DFT results

| formula | case | theory | remark | log10 of net reaction events per site per second at 150 °C, disregarding competing reactions | log10 of net reaction events per site per second at 250 °C, disregarding competing reactions | log10 of net reaction events per site per second at 350 °C, disregarding competing reactions |
|---|---|---|---|---|---|---|
| clean Cu(111) | reaction Ru(tmm)(CO)3 → Ru(CO)3* + tmm* (Ru(tmm)(CO)3 = tricarbonyl(trimethylenemethane)ruthenium) at a full inhibitor layer of 1,3-diisopropylimidazol-2-ylidene (bound by IiPr → IiPr*; 1.3 per nm²), 1.48 nm² supercell, gas pressure 10 Pa | transition-state theory on rev-vdW-DF2//r2SCAN+rVV10 | not checked against measurements; from a constrained structure, not a true saddle; the top may be a constrained point on the way into the layer; with estimated vibrations | -16.0 | -13.6 | -13.3 |